NaCuGe2O6 (space group #8) by r2SCAN+rVV10 → volume 11.9 Å³/atom